Calculations on CH₂CH(CH₂)O(a) → CH₂CHCH₂(a) + O(a) on the Ir(211) facet with RPBE//rev-vdW-DF2 yield a forward activation barrier from the adsorbed reactant of 0.80 eV.

With ωB97M-V//ωB97X-D3(BJ), we obtain for the gas-phase dissociative electron attachment e⁻ + HfF4(PMe3) → HfF3(PMe3)⁻ + F (remark: not checked against measurements) a thermodynamic threshold energy at 0 K of 6.60 eV.

With ωB97X-D3(BJ), we obtain for gaseous GaMe2(OSiMe3)⁺ (doublet, cation of: dimethyl(trimethylsiloxo)gallium) a Ga–C distance (center to ligand) of 1.938 Å, a R_Ga–O of 1.874 Å, a C-Ga-C bond angle of 143 °, a min ∠C-Ga-O of 108 ° and a max. bond angle C-Ga-O of 109 °.

Calculations on an O atom (bonded to 2 In, 1 Ga and 1 Zn; 3.52 Å from the defect) at interstitial H (charge -1; as H on metal; nearest metals In at 1.8 Å, Zn at 2.1 Å, In at 2.8 Å, Ga at 3.1 Å and Zn at 3.3 Å) in InGaZnO₄ (amorphous, quench rate = 270 K/ps) with r2SCAN (remark: such values missed their lab check; a learned potential made the glass; usually not the lowest form at this charge; includes a lasting rearrangement of the glass) yield an electric quadrupole coupling constant C_Q of the O-17 nucleus of 2.58 MHz and a η (EFG) of 0.57.

With HSE06 (partly with r2SCAN force constants) + T-matrix and Boltzmann transport, we obtain for oxygen replacing nitrogen in beta-Si₃N₄ (space group P6₃/m, #176) (isotropic average, 1 × 10²⁰ cm⁻³ defects of charge -1 at the N(2c) site on the C_3 axis, excluding scattering by free carriers) (remark: the same calculation in r2SCAN missed its lab check on dopants that give free carriers; the defect's scattering is probably a little low; this method makes the pure crystal's conductivity far too high) a κ_L (300 K, defect IFC perturbation only) of 113 W m⁻¹ K⁻¹.

With r2SCAN on HSE06 geometries, we obtain for interstitial N in alpha-Al2O3 (space group R-3c) (charge +2, spin 1/2, about C1 symmetry, nucleus: O with 4 Al at 1.87 to 1.93 Å, 2.28 Å from the atom with the most spin) (remark: a lower, rearranged state exists; in a test radical the isotropic part was over 25% off the all-electron value) a ¹⁷O isotropic hyperfine coupling constant of -11.9 MHz and an axial component of the ¹⁷O hyperfine tensor, (A∥ − A_iso)/2 of -7.14 MHz.

Calculations on the reaction Si2H6(g) + H* → SiH3* + SiH4(g) (exchange with a surface group; the molecule's Si atom gives one of its own H atoms to the leaving group, and takes the surface's) at a surface Si atom on (110) face of silicon capped with hydrogen atoms (surface cell area 1.25 nm²) with transition-state theory on r2SCAN+rVV10 (remark: not checked against measurements) yield a decadic logarithm of the rate per available site in 1/s, from the gas phase over the barrier, at 1 Torr and 400 °C of -9.4, a decadic logarithm of the rate per available site in 1/s, from the gas phase over the barrier, at 1 Torr and 600 °C of -6.5, a decadic logarithm of the rate per available site in 1/s, from the gas phase over the barrier, at 1 Torr and 800 °C of -4.6, a decadic logarithm of the rate per available site in 1/s, from the gas phase over the barrier, at 1 Torr and 1000 °C of -3.3 and a common logarithm of the rate constant in s⁻¹ for the adsorbed reactant to cross the barrier at 400 °C of -1.1.

Calculations on the reaction MoH((CH3)3CN)2Cl* → Mo((CH3)3CN)2Cl* + H* on Mo(110) with rev-vdW-DF2 (remark: this method missed its lab check; a ligand is bound by another atom than usual) yield a forward activation barrier from the adsorbed reactant of 0.54 eV.

With r2SCAN+rVV10, we obtain for an inhibitor layer of ethanethiol (bound by EtSH → C2H5S* + ½ H2) on bare Ru(0001) (1.57 nm² cell, 0.6 molecules per nm²) an electronic work function (eWF) of 4.53 eV.

Calculations on IrFCl₃⁻(g) → IrCl₃⁻(g) + F(g) with ωB97M-V//ωB97X-D3(BJ) (remark: not checked against measurements; a ground state's spin is unsure) yield a fragmentation energy at 0 K of 4.19 eV.

With LDA, we obtain for polar orthorhombic (Pca21) HfO2 ((011) film at +1% biaxial strain, uniform polarization reversal through the tetragonal structure) (remark: not checked against measurements; the tetragonal structure is no minimum here, so the path may pass by others) a ferroelectric switching barrier of 86.0 meV per formula unit and a ferroelectric polarization P_s along c, half of the total reversal 2P_s of 54.7 μC cm⁻².

Calculations on gaseous ZrO(OH) (name: hydroxooxozirconium) with binary-encounter-Bethe (BEB) theory on Hartree-Fock orbitals with an ωB97M-V threshold (remark: not checked against measurements; Hartree-Fock's electronic state may differ from DFT's) yield a peak value of the total electron ionisation cross-section Q_ion of 7.87 Å² and an E(σ_max) for electron-impact ionization of 78 eV.

With ωB97M-V//PBE0-D3(BJ), we obtain for the gas-phase reaction Ga(NMe2)2(OH) → Ga(NMe2)(OH) + NMe2 (remark: not checked against measurements) a bond dissociation enthalpy at 298 K of 299.4 kJ/mol, a ΔG_r at 298 K and 1 bar of 244 kJ/mol, a ΔG_r at 500 K and 1 bar of 206 kJ/mol and a ΔG_r at 700 K and 1 bar of 169 kJ/mol.

With PBE0-D3(BJ)//ωB97X-D3(BJ), we obtain for an intermediate in the gas-phase ligand-exchange reaction Co(CH₂CHCH₂)(CO)₃ + AlCl₃ → CoCl(CO)₃ + Al(CH₂CHCH₂)Cl₂ (spin multiplicity 1, containing both the breaking and the forming bonds) (remark: not checked against measurements) an enthalpy at 298 K with respect to the infinitely separated reactants of -36.2 kJ/mol.

With PBEsol + transition-state theory with r2SCAN vibrations, we obtain for the Cu adatom on Al/Cu-terminated θ-CuAl2(101) (top atoms rearranged into the most stable geometry found in the bulk-terminated surface cell) (remark: the same calculation in r2SCAN missed its lab check on pure metals' adatoms; its lowest form is Cu on Al's site plus Al adatom; a lower path may exist; this form of the face wouldn't be stable in equilibrium; the path runs obliquely to this direction) a log10 of the defect diffusivity along [1̄1̄1] in cm²/s at 300 °C of -11.2, a log10 of the surface mass-transport diffusivity δD (cm³/s) at 100 °C along [1̄1̄1], stoichiometric crystal of -27.1, a log10 of the surface mass-transport diffusivity δD (cm³/s) at 300 °C along [1̄1̄1], stoichiometric crystal of -21.0 and a log10 of the surface mass-transport diffusivity δD (cm³/s) at 400 °C along [1̄1̄1], stoichiometric crystal of -19.3.

Calculations on off-center F on Al's site in Al3Ti (space group I4/mmm) (the 4d Al site, D022 structure) with r2SCAN yield an Ω_rel (supercell size: 256 sites) of 2.7 Å^3, a shortest defect–Al distance of 1.83 Å and a F defect-atom offset from the site center, Δr of 1.07 Å.

Calculations on Cl atom elimination from SiCl(OSiH₃) upon gas-phase electron capture to leave the Si(OSiH₃)⁻ anion with ωB97M-V//ωB97X-D3(BJ) (remark: not checked against measurements) yield a thermodynamic threshold energy at 0 K of 4.10 eV.

With r2SCAN on r2SCAN+rVV10 geometries, we obtain for a C atom (in C7H12HfN; bonded to 3 H and N; C-N 1.46 Å) of the adsorbed product of the step O-Hf(C5H5)(NMe2)2* + H2 → O-HfH(C5H5)(NMe2)* + HNMe2 (earlier: HfCp(NMe2)3 binds at O-H and loses NMe2 as HNMe2) on OH-terminated α-cristobalite SiO₂(101) bearing 4.9 single Si–OH groups per square nanometer (adsorbed at a surface density of 0.61 × 10¹⁴ per cm²) (remark: the product may have lower forms) a Bader charge on C in the ground state of 0.28 e, a QTAIM charge of C in the presence of the core hole, including the hole's charge of -0.79 e and an increase in the adsorbate's Bader electron population with the core hole (an overestimate of the charge transfer) of 0.11.

Calculations on aqueous-phase [Fe(C₄H₄O₅)(H₂O)₄]+ (octahedral, sextet, ligand bound by 1 alcohol O and 1 carboxyl O, protonated at carboxyl O; ligand, in any protonation state: L-malate) with ωB97M-V/SMD//B3LYP-D4 with no outer waters yield a HOMO energy of -9.813 eV, an energy of the lowest unoccupied molecular orbital (which may be diffuse) of -1.133 eV, a Gibbs energy of solvation in a continuum solvent of -420.5 kJ/mol and a dipole moment relative to the centre of mass of 20.21 D.

With r2SCAN-D4//rev-vdW-DF2, we obtain for gaseous SnCl2 in the saturated vapor over solid SnCl2 (chain structure, space group Pnma, 4 formula units per primitive cell) (remark: the same calculation in rev-vdW-DF2 missed its lab check on differences between like compounds; melting and decomposition are ignored; the crystal's vibrations may need more k-points) a mole fraction x at the 1 Torr vapor-pressure temperature of 0.46.

With optB88-vdW//rev-vdW-DF2, we obtain for CHNH_ads → CNH_ads + H_ads on aluminum-terminated RuAl(100) (remark: the same calculation in rev-vdW-DF2 missed its lab check) a forward activation barrier from the adsorbed reactant of 1.10 eV.

With PBE0-D3(BJ)/SMD//B3LYP-D4, we obtain for the aqueous reaction H2O + Si(OH)3(OSi(OH)2(NHSiH3)) → SiH3(NH2) + Si(OH)3(OSi(OH)3) (1 M undissociated species in pure water, implicit solvent only) (remark: checked against only a few measurements) a Gibbs free energy change for the reaction at 25 °C of -29.1 kJ/mol.

With r2SCAN molecular dynamics, we obtain for one impact of a neutral 25 eV Ne atom on pristine Cu(111) (at normal incidence, aiming point 0.1 Å from the highest Cu atom, line of incidence 0.10 Å from surface Cu and 1.36 Å from Cu at a depth of 2.1 Å, substrate at 0 K, depths relative to the highest substrate atom, positive into the substrate) (remark: the pseudopotentials make the closest collision's repulsion too low; one trajectory, not a mean) a distance from the projectile to the nearest atom at 30.9 fs of 2.75 Å, a distance from the projectile to the nearest atom at 38.2 fs of 3.22 Å and a distance from the projectile to the nearest atom at 45.5 fs of 3.67 Å.

Calculations on a Zn atom (bonded to 5 O; 3.68 Å from the defect) at interstitial H (charge +1; as a hydroxyl; nearest metals Ga at 2.4 Å, Zn at 2.5 Å, Zn at 2.5 Å, Zn at 2.6 Å and Zn at 2.8 Å) in a-Ga-Zn-O (cation ratio Ga:Zn = 1:2) with r2SCAN (remark: such values missed their lab check; a learned potential made the glass; includes a lasting rearrangement of the glass) yield a C_Q (e²qQ/h) of ⁶⁷Zn of -19.1 MHz and a η (EFG) of 0.41.